Simulation summary

formula  symmetry  functional  formation energy [eV/atom]
InZnPbCl5  C2/c  r²SCAN+rVV10  -1.3
Pd3Rh2La  Cmmm  r2SCAN meta-GGA  -0.5